Computed values

crystal	symmetry	theory	G$_{VRH}$ [GPa]	E$_{VRH}$ [GPa]	polycrystalline Poisson's ratio ν (Hill average)	polycrystalline longitudinal sound velocity [km/s]	v$_t$ (polycrystal) [km/s]	Debye temperature (elastic) [K]
Ba$_4$Ge$_2$N$_4$Br$_2$ICl	P1, no. 1	MACE-MPA-0 (machine-learned potential)	11.27	30.57	0.356	3.408	1.611	175.1